Calculations on Al on Si's site near the interface of Si3N4 on the polar faces of Al0.25Ga0.75N (0.8 Å into the amorphous Si3N4 from interface 2, the N face, (000-1), of Al0.25Ga0.75N against Si3N4, at a site bonded to 4 N) with hybrid DFT (HSE06) (remark: one site in one model) yield a spin-only total magnetic moment of the supercell, charge state -1 of 0.00 Bohr magnetons, a d<sub>min</sub> of the Al atom (bond to N, q = -1) of 1.789 Å and an IAO partial charge on Al (charge state -1) of 1.05 e.

With RPA on r2SCAN's orbitals, we obtain for an interstitial Ag atom in organosilicate glass (SiCOH) with a single methyl group per Si (charge: +1, configurational average over supercells) (remark: not checked against measurements; the glass is a bond-switching model; a lower path may be missing; from 1 of 3 cells) a ΔE<sub>m</sub> relative to r2SCAN for migration 10 Å from the lowest site of 0.07 eV.

With DLPNO-CCSD(T)/CBS//B3LYP-D4 plus ωB97M-V/SMD solvation, we obtain for aq. HO<sub>2</sub>⁻ oxidation of SiF<sub>3</sub>-SiH<sub>2</sub>F (Si-Si bond, Si cluster model) (with 3 extra water molecules treated explicitly, 1 mol L⁻¹ etchant, oxidation via a multistep mechanism) (remark: this method missed its lab check) a free energy of the product complex with respect to the isolated reactants at 25 °C of -660.7 kJ mol⁻¹.

With DFT (r2SCAN), we obtain for an In atom (bonded to 4 O; to 5 O without the defect; 2.56 Å from the defect) at an O vacancy (charge +2; the missing O was bonded to 3 In and 1 Zn; nearest metals In at 2.0 Å, Zn at 2.4 Å, In at 2.5 Å, In at 2.6 Å and Zn at 3.2 Å) in non-crystalline In-Zn oxide of metal composition In:Zn = 2:1 (remark: not checked against measurements; a learned potential made the glass; without the cell's charged background, about 0.2 eV higher per unit of positive charge; with the core hole its sign may differ) an In 1s BE shift (initial state only) vs. mean In BE of the defect-free film of 0.38 eV and an initial-state indium 1s core-electron binding energy minus that of the same atom without the defect of 0.23 eV.

With harmonic transition-state theory on rev-vdW-DF2, we obtain for the reaction Al(CH3CH(CH2)CH3)(iPr-amd)* → Al(iPr-amd)* + CH3CH(CH2)CH3* on Al-terminated NiAl(100) (iPr-amd: N,N'-diisopropylacetamidinate) (remark: this method missed its lab check on barriers) a log10 of the forward rate coefficient in s⁻¹ at 200 °C of -1.7, a log10 of the forward rate coefficient in s⁻¹ at 300 °C of 0.9, a log10 of the forward rate coefficient in s⁻¹ at 400 °C of 2.7 and a log10 of the site-normalized backward rate constant in s⁻¹ at unit coverages, 300 °C of -0.9.

With RPBE//r2SCAN+rVV10, we obtain for the ligand transfer F* + AlCl2(CH3) → Cl* + AlFCl(CH3), which hands Cl to a top Hf atom (originally bonded to 6 F) on HfF<sub>4</sub>(100) (cell area 1.52 nm²) (remark: not checked against measurements) an adsorption energy E<sub>ads</sub> prior to reaction, with negative values for exothermic adsorption of -0.03 eV, an overall reaction energy, separated reactants to separated products of 0.13 eV, a reaction energy from the separated reactants to the adsorbed products, before desorption of -0.08 eV and an energy to desorb the gaseous product of 0.21 eV.

Calculations on a gain peak (mostly the bend of OH bonded to Al and Hf) in the infrared difference spectrum (after less before, reacting groups only, field normal to the surface, 20 cm-1 line width) of the step O-H* + Hf(NMe2)4 → O-Hf(NMe2)3* + HNMe2 on (OH + H)/AlN(10-10) at full coverage (one OH atop each surface Al, one H atop each surface N) (simulation cell of 0.9 nm²) with r2SCAN+rVV10 (remark: noisy force constants; the product may have lower forms) yield a harmonic vibrational frequency of 1043 cm-1.

With DFT (LDA), we obtain for Al,Si-codoped t-HfO<sub>2</sub> (P42/nmc) with 12.5% Al and 6.25% Si on the cation sublattice and 3.12% of O sites vacant for charge compensation (σ = 0, single SQS configuration, Hf<sub>26</sub>Al<sub>4</sub>Si<sub>2</sub>O<sub>62</sub>) (remark: the same calculation in r2SCAN+rVV10 missed its lab check; the tetragonal cell is distorted, and is tetragonal only on average) a ΔE relative to the polar Pca2_1 phase of -84.3 meV per formula unit.

With r2SCAN-D4//ωB97X-D3(BJ), we obtain for the product complex of the gas-phase ligand exchange SnH3(CH3) + AlH3 → SnH4 + AlH2(CH3) (singlet) (remark: not checked against measurements) a H(298 K) − ΣH(free reactants, 298 K) of -52.6 kJ mol⁻¹.

Calculations on the F-vacancy pair (FO–VO) in A-La<sub>2</sub>O<sub>3</sub> (charge -1, spin 1, on the O site with 6 La at a mean 2.73 Å and the O site with 4 La at a mean 2.39 Å, about Cs symmetry, nucleus: La with 7 O at 2.32 to 2.75 Å, 6.62 Å from the atom with the most spin, mean of 2 alike) with PBEsol on HSE06 geometries yield an integrated spin magnetization in the atom's Voronoi volume of 0.007 electrons.

Calculations on the non-polar Pbcn phase of HfO<sub>2</sub> with 6.25% of the cations replaced by Y and 6.25% by Nb (in-plane lattice fixed to the polar phase's (001) plane at 0% biaxial strain, most stable orientation of this phase, one Hf<sub>28</sub>Y<sub>2</sub>Nb<sub>2</sub>O<sub>64</sub> special quasirandom structure) with HSE06 on r2SCAN+rVV10 geometries (remark: not checked against measurements) yield a ΔE<sub>HOMO</sub> relative to the polar Pca2_1 film, aligned at the anions of -0.33 eV and a conduction band minimum relative to that of the polar Pca21 film (aligned at the anions) of 0.09 eV.

Calculations on the reaction Ru(hfac)2(CO)2* → Ru(hfac)(CO)2* + hfac* on Ru(0001) precovered with 5.0 H per nm² (1.59 nm² cell, hfac: hexafluoroacetylacetonate) with harmonic transition-state theory on RPBE//rev-vdW-DF2 (remark: the search may have missed a lower arrangement of the layer; any barrier to entering the layer is left out; DFT didn't follow the whole path; may be too fast, as any rise to the separated fragments isn't counted) yield a log10 of the reactive sticking probability at 300 °C, assuming no blocking by the layer of -20.2.

With r2SCAN + Landauer transport, we obtain for Zn solute at the Σ = 7 (111) twist boundary in face-centred cubic Cu (substitutional at Cu site, 0.86 solute atoms/nm²) (remark: this method missed its lab check on pure metals' clean boundaries; the solute changed the boundary's structure; may not be converged) an increase in resistance-area product over the clean boundary of -0.007 fΩ m², a specific resistance of 0.0965 fΩ m², a mean reflection coefficient for electrons of 9.73 % and a Landauer–Büttiker conductance per unit area of 1.008 ×10¹⁵ S/m².

With r2SCAN ΔSCF on r2SCAN+rVV10 geometries, we obtain for a C atom (in C3H9Si; bonded to 3 H and Si; C-Si 1.88 Å) of reacted SiMe3Cl (split into C3H9Si (on O) and Cl (on Ti)) on pristine (110) facet of rutile-type TiO<sub>2</sub> (surface coverage 0.87 nm⁻²) (remark: its lab check passed, but had no case like this; other products may be lower) an E<sub>B</sub>(C 1s) (adsorbate-free surface E<sub>vac</sub> = 0, calibrated to one experimental line) of 289.53 eV.

Calculations on Sr-doped α-PbO<sub>2</sub>-type TiO<sub>2</sub> (1 Sr_Ti + 1 V_O per 12 f.u.) (most stable of the configurations tested, unstressed) with DFT (PBEsol) (remark: the same calculation in r2SCAN+rVV10 missed its lab check; the rutile cell is probably only metastable; the rutile cell is partly reconstructed; the rutile cell can't hold a distortion that may lower it; the α-PbO2-type cell is partly reconstructed; these methods wrongly put other TiO2 phases below rutile; the α-PbO2-type cell's phonons weren't tested) yield an E<sub>rel</sub> (rutile reference) of -21.3 meV per formula unit.

Calculations on C_O + H near the interface of amorphous HfO<sub>2</sub> on amorphous In<sub>3</sub>GaZn<sub>2</sub>O<sub>8</sub> (depth in a-In<sub>3</sub>GaZn<sub>2</sub>O<sub>8</sub> = 0.5 Å, relative to interface 1) with TASK (remark: one site in one model; a metastable level in HSE06; the glass itself may hold the carrier; the same calculation in HSE06 missed its lab check) yield a thermodynamic charge-state transition energy (+2/+1) measured from the valence band top of amorphous In<sub>3</sub>GaZn<sub>2</sub>O<sub>8</sub> of 1.26 eV, a thermodynamic charge-state transition energy (+1/0) measured from the valence band top of amorphous In<sub>3</sub>GaZn<sub>2</sub>O<sub>8</sub> of 1.19 eV and a thermodynamic charge-state transition energy (0/-1) measured from the valence band top of amorphous In<sub>3</sub>GaZn<sub>2</sub>O<sub>8</sub> of 1.14 eV.